compound & symmetry & case & method & remark & result \\
\hline
CrSrF5 & C2/c, monoclinic & Cl_F defect (site 3 of 3), 1 in 20 & DD-RSH-CAM & - & computed largest spacing between adjacent energy levels near the Fermi level 8.473 eV; computed energy separation between the highest filled and lowest empty states 8.473 eV; net spin magnetization integrated over the cell 12 μ_B; max. atomic spin moment m_s 2.928 μ_B \\
Ba2PdPH & P21/m & (010) surface, 6.6 Å film & HSE & - & computed direct gap E_g,dir 1.408 eV \\
MgBe2Te3 & Cc & - & mBEEF & - & electron effective mass 0.39 m_0 \\
InHg2AgS4 & I-42m, tetragonal & - & r²SCAN & - & lattice parameter a 5.912 Å; c 11.59 Å \\
Ba2CPNBr2 & Cm, monoclinic & - & GGA-PBEsol & doubtful: the cell and its end members may not have kept one structure & formation energy referenced to the C2/m phases of Ba2CN2Br2 and Ba2CP2Br2 26.43 meV atom⁻¹ \\
Al5GaAs2Sb4 & P3m1, trigonal & V_As^{×} defect (site 2 of 2), 48-atom cell & HSE & doubtful & net spin magnetization integrated over the cell 0.500 μ_B; max. atomic spin moment m_s 0.039 μ_B \\
La8As5P & I-4 & K substituting for La (9-fold site), 1 in 16 & LDA & doubtful: it includes the strain energy of another functional's geometry & ΔE_sub 1.39 eV \\
Nb2W2CN3 & P3m1 & Bi substituting for W (site 1 of 4), 25% Bi & PBEsol+DMFT & - & largest paramagnetic-state d-shell local moment at long times 0.051 μ_B; max. instantaneous d moment 1.628 μ_B \\
PtPdSe2O6 & P-1, triclinic & - & rev-vdW-DF2 & - & average volume per atom 15.2 Å^3/atom \\
Ti3Pd5 & P4/mmm & Sr substituting for Ti (next to 10 Pd and 4 Ti), 1 in 12 & MS-B86bl & - & near-Fermi-level density of states (DOS, window half-width ≈ 0.4 eV) 0.716 states/eV per atom \\
TiAu4 & C2/m & Li substituting for Ti, 1 in 6 & GGA-PBEsol & - & near-Fermi-level density of states (DOS, window half-width ≈ 0.4 eV) 0.384 states/eV per atom \\
MgZn2P2 & - & (11-20) film, about 8 Å thick (on the ordered crystal's own axes), with Be for the outermost Zn & HISS+SOC & - & electron affinity χ 3.36 eV \\